Computed values

- ZnAgCr4S8 in I-4m2, No. 119, neutral Zn-on-Cr antisite defect (ZnCr), 28-atom supercell, referenced to the pure elements: MACE-MPA-0 (machine-learned potential) formation enthalpy 1.11 eV
- PtIr6Fe in P4/mmm, No. 123, neutral vacant Fe site (VFe), 32-atom supercell, referenced to the pure elements: DFT-r2SCAN formation enthalpy 2.59 eV
- NaK3P2O6F2 in P-3m1, No. 164, neutral P interstitial (P_i), 42-atom supercell, referenced to the pure elements: DFT (LDA) (remark: doubtful: it includes the strain energy of another functional's geometry) formation enthalpy 3.62 eV
- Pd2TiSc in P4/mmm, No. 123, neutral Sc-on-Pd antisite defect (ScPd), 32-atom supercell, referenced to the pure elements: PET-MAD-S 1.6 (machine-learned potential) formation enthalpy 1.76 eV
- In4NP3 in Pmm2, No. 25, neutral P-on-N antisite defect (PN), 32-atom supercell, referenced to the pure elements: DFT-r2SCAN formation enthalpy -1.07 eV
- orthorhombic NiMnGe in Pnma, No. 62, neutral vacant Ni site (VNi), 24-atom supercell, referenced to the pure elements: DFT-PBEsol formation enthalpy 1.13 eV
- NiCoY2B2N2 in P-4m2, No. 115, neutral Co interstitial (Co_i), 32-atom supercell, referenced to the pure elements: DFT-r2SCAN (remark: doubtful) formation enthalpy 4.76 eV
- NbZr4CN4 in Cm, No. 8, neutral vacant Zr site (VZr) (site 1 of 4), 30-atom supercell, referenced to the pure elements: DFT-r2SCAN formation enthalpy 3.02 eV
- NbScGe in I4/mmm, No. 139, neutral vacant Sc site (VSc), 30-atom supercell, referenced to the pure elements: DFT-PBEsol formation enthalpy 3.46 eV
- PtRuNb14 in Cmmm, No. 65, neutral vacant Nb site (VNb) (site 6 of 6), 32-atom supercell, referenced to the pure elements: DFT-PBEsol formation enthalpy 3.21 eV
- Ga5AlP2Sb4 in P1, neutral Ga vacancy (site 3 of 3), 24-atom cell, from the pure elements: PET-MAD-S 1.6 (machine-learned potential) formation enthalpy 2.52 eV
- Mg3Pd2AuGa3 in P-62m, neutral Mg-on-Pd antisite, 27-atom cell, from the pure elements: DFT-HSE06 (remark: doubtful: it includes the strain energy of another functional's geometry) formation enthalpy 1.93 eV